Calculated properties

- β-InSe (space group P6_3/mmc), free-standing 2D crystal, 2 layers: LDA ionization energy 5.8 eV
- (100) LiC surface (space group Immm), 10.9 Å film: r2SCAN ionization energy 6.3 eV
- HgTe, (110) film, about 7 Å thick, with Se for the outermost Te: PBE ionization energy 5.4 eV
- hexagonal La2O2S (space group P-3m1), (11-20) surface, 6.0 Å film: PBEsol ionization energy 4.0 eV